{"formula": "surface step CNH₂* → NH₂* + C* over Al/Cu-terminated θ-CuAl₂(101)", "xc": "harmonic transition-state theory on rev-vdW-DF2", "remark": "this method missed its lab check on barriers", "log10 k_fwd (s⁻¹) at 200 °C": 6.1, "log10 k_fwd (s⁻¹) at 300 °C": 7.5, "log10 k_fwd (s⁻¹) at 400 °C": 8.5}
{"formula": "I stripping from SiI₃OC(CH₃)(CHC(CH₃)(O))* to SiI₂OC(CH₃)(CHC(CH₃)(O))* + I* on NiSi(010) with Ni/Si termination (axes b < a < c)", "xc": "optB88-vdW//rev-vdW-DF2", "remark": "the same calculation in rev-vdW-DF2 missed its lab check; the barrier may be too low, as DFT didn't follow the whole path; it probably has a faster way to split", "apparent activation energy relative to the gas-phase reactant [eV]": -2.56}
{"formula": "β-Si3N4(0001) with 6.0 NH2 and 6.0 NH per nm²", "case": "etch step (*N)2(*NH)SiCl + HF(g) + H2O(g) → (*N)2(*NH)SiF + HCl(g) + H2O(g) (HF replacing Cl, with H2O as the proton's relay), 1.50 nm² cell", "xc": "HSE06-D3(BJ)//r2SCAN+rVV10", "remark": "r2SCAN+rVV10 missed its lab check on barriers; a higher saddle may lie on the way", "E_act (adsorbed reactants → TS) [eV]": 1.98}
{"formula": "bare (100) surface of TiC", "case": "ordered monolayer of the thiol C4H10S (R-SH → RS* + ½ H2, R = butyl)", "xc": "BEEF-vdW on rev-vdW-DF2 geometries", "remark": "not checked against measurements; a small difference, which magnifies errors", "differential reaction energy per molecule from 3.57 to 4.29 molecules/nm² (negative = favorable) [eV]": 0.0, "differential reaction energy per molecule from 4.29 to 5.36 molecules/nm² (negative = favorable) [eV]": -0.3}
{"formula": "P21/c Hf₀.₅Zr₀.₅O₂ with 6.25% of the cations replaced by Ca, charge-balanced by O vacancies at 3.12% site concentration", "case": "in-plane lattice fixed to the polar phase's (001) plane at -2% biaxial strain, most stable orientation of this phase, one Hf₁₅Zr₁₅Ca₂O₆₂ special quasirandom structure", "xc": "HSE06 on r2SCAN+rVV10 geometries", "remark": "not checked against measurements", "relative energy (polar Pca2_1 film = 0) [meV per formula unit]": -33.0}
{"formula": "polar orthorhombic Hf₀.₅Zr₀.₅O₂ (space group 29) with cation-site Zn at 3.12% and compensating O vacancies on 1.56% of the O sublattice", "case": "(001) film, ε_xx = ε_yy = 0%, single SQS cell (Zr₁₆Hf₁₅ZnO₆₃), lowest unconstrained switching pathway found, 32 f.u. switched", "xc": "r2SCAN+rVV10", "volume per cation at the transition state [Å3]": 33.53, "theoretical band-gap energy (at the transition state) [eV]": 4.28}
{"formula": "zircon-type hafnium orthosilicate", "case": "Cu-on-Hf substitution, charge -1, spin 1, about C2v symmetry, nucleus: O with 1 Si at 1.63 Å, 1 Cu at 1.99 Å and 1 Hf at 2.26 Å, 1.99 Å from the atom with the most spin, mean of 2 alike", "xc": "HSE06", "spin-up minus spin-down p occupation in the atom's PAW sphere [electrons]": 0.094}
{"formula": "MgZnO₂ (Pmc2₁) with 3.12% Al on the Zn site, 6.6×10²⁰ Al atoms/cm³", "case": "chemically ordered alloy, periodic neutral impurities, r2SCAN lattice of the undoped host, spin-orbit coupling neglected", "xc": "TASK on r2SCAN geometries", "remark": "the same calculation in HSE06 missed its lab check", "E_F relative to the VB edge [eV]": 4.411, "blue shift of the absorption edge [eV]": 0.639, "optical effective mass of electrons m*_opt [m₀]": 0.458, "ħω_p [eV]": 1.41}
{"formula": "O interstitial near the amorphous Al₂O₃/amorphous SiO₂ interface", "case": "in amorphous SiO₂, 0.7 Å from interface 2, coordinated by 1 Al and 1 Si in charge state +1 and by 1 Al and 1 Si in charge state -2", "xc": "HSE06", "remark": "one site in one model; the defect moves or rebonds away from this site; its depth differs with its charge; this method missed its lab check", "0/-1 trap level above the valence band edge of amorphous Al₂O₃ [eV]": 1.86, "separation between the amorphous Al₂O₃ conduction-band edge and the 0/-1 trap level, E_C − E_t [eV]": 3.58, "0/-1 trap level above the valence band edge of amorphous SiO₂ [eV]": 2.34, "separation between the amorphous SiO₂ conduction-band edge and the 0/-1 trap level, E_C − E_t [eV]": 5.13, "-1/-2 trap level above the valence band edge of amorphous Al₂O₃ [eV]": 2.12, "separation between the amorphous Al₂O₃ conduction-band edge and the -1/-2 trap level, E_C − E_t [eV]": 3.31}
{"formula": "Se-substituted AlAs (F-43m, 3.12% Se occupancy on the As site, 6.8×10²⁰ cm⁻³)", "case": "periodically doped with neutral impurities, r2SCAN cell parameters from before doping, excluding SOC", "xc": "LAK on r2SCAN geometries", "remark": "not checked against measurements", "penetration of the Fermi level into the rigid conduction band of the undoped host filled with as many electrons [eV]": 0.301, "rigid-band DOS at E_F of the host at the same n-type carrier concentration [per eV per cm³]": 3.9e+21}
{"formula": "free-standing (011) slab of polar orthorhombic (Pca21) HfO₂ with 8 cation layers", "case": "polar c axis, 1×2 supercell, 3 OH⁻ adsorbed on the positive surface and as many H⁺ on the negative surface per 74 Å² cell", "xc": "LDA on r2SCAN+rVV10 geometries", "remark": "not checked against measurements; it may have no barrier to the lower form; sensitive to the arrangement of H; only metastable", "vacuum level difference between the polar faces (positive minus negative) [eV]": 0.10}
{"formula": "α-quartz SiO2", "sg": "P3221", "case": "S on O's site next to Zr on Si's site, net spin 0 μB at charge 0 and 1 μB at charge -1", "xc": "HSE06", "remark": "such values missed their lab check", "emission FWHM at 0 K for hole capture in charge state -1 [eV]": 0.57}
{"formula": "reaction Ru(MeCp)2* → Ru(cyclo[C(CH2)CHCHCHCH])(MeCp)* + H* on Ru(0001) precovered with 7.5 CO per nm²", "case": "surface cell area 1.59 nm²", "xc": "harmonic transition-state theory on optB88-vdW//rev-vdW-DF2", "remark": "the same calculation in rev-vdW-DF2 missed its lab check on clean surfaces' barriers; may be too fast, as any rise to the separated fragments isn't counted", "log10 k_fwd (s⁻¹) at 200 °C": 9.0, "log10 k_fwd (s⁻¹) at 300 °C": 9.6, "log10 k_fwd (s⁻¹) at 400 °C": 10.1}
{"formula": "amorphous InGaZnO₄ with 6.9 OH/nm²", "case": "band of the antisymmetric Sn-C stretch of CH3 bonded to Sn (one mode per cell) at the reacting site after the step O-SnMe3* + H2O → O-SnMe2(OH)* + CH4 (earlier: SnMe4 binds at O-H and loses Me as CH4), cell area 1.2 nm²", "xc": "PBEsol", "remark": "one small patch, and a learned potential made the glass; another conformer than in r2SCAN+rVV10; the product may have lower forms", "average length of the stretching bonds [Å]": 2.122}
{"formula": "4H-carborundum", "case": "vacancy-B pair (V_{Si}–B_{C}), at the h site of Si and the k site of C, spin moment 0 μB in charge state +3 and 1 μB in charge state +2", "xc": "HSE06", "remark": "it has rearranged away from the named sites; the spin is unsure; may be a broken-symmetry spin state; one charge is never the lowest (negative U); such barriers missed their lab check, and real ones can be far lower", "classical activation energy for hole capture at charge +2, from the CC diagram [eV]": 0.05, "nonradiative hole capture barrier in the Marcus approximation, charge state +2 before capture [eV]": 0.07}
{"formula": "H_i in the interface region of Al₂O₃ on In-terminated InP(001)", "case": "0.3 Å into the InP from interface 2, the lower cation-terminated (001) face of InP against Al2O3, bonded to 1 O at charge +1, bonded to 1 O at charge -1", "xc": "HISS", "remark": "one site in one model; one charge is only metastable; includes a wider rearrangement of the stack; the H stays a proton, with its electrons on the stack's own atoms; the same calculation in HSE06 missed its lab check", "trap energy E_T − E_V for the +1/0 transition, with respect to the InP valence band [eV]": 1.91}